DFT results

With hybrid DFT (HSE06), we obtain for the Sb<sub>Te</sub> defect in CuCo<sub>2</sub>Te<sub>4</sub> (space group I4<sub>1</sub>/amd) (site fraction 1/16) a density of states N(E) averaged over approximately E<sub>F</sub> ± 0.4 eV of 0.246 states/eV per atom.